First-principles data

C$_{12}$H$_8$MnN$_6$O$_5$ in P$\bar{1}$ was studied in r²SCAN+rVV10 shifted to the HSE06 gap, where its static refractive index n(0) equals 1.78, its high-frequency dielectric constant equals 3.16, its refractive index n (λ = 589 nm) equals 1.82, its Δn(λ → ∞) equals 0.305, its birefringence Δn at 589 nm equals 0.339 and its Abbe no. equals 20.